When calcite-type scandium borate is calculated with PBEsol, the static dielectric constant is 14.

We ran PBEsol on CsHS₂O₇ [P1̄, #2] and found that its computed band gap is 5.6 eV.

When a (101)-oriented surface of Pd₂La₂O₅ [P4₂/m, #84] (film thickness 8.5 Å) is calculated with r²SCAN, the ionization energy is 4.7 eV.

We ran TM on Zr₄CaSr₃O₁₂ [P4̄2m, #111] and found that its volume is 14 Å³/atom.